First-principles data

PBEsol on HSE06 geometries run on rock salt MgO, V_{O}–B_{Mg} center, charge +2, spin 1/2, about Cs symmetry, nucleus: Mg with 5 O at 2.03 to 2.21 Å, 3.05 Å from the atom with the most spin, mean of 2 alike (remark: the isotropic part lacks core polarization) finished: A_iso(²⁵Mg) = -19.3 MHz, ²⁵Mg axial hyperfine parameter b (A∥ = a + 2b) = -1.55 MHz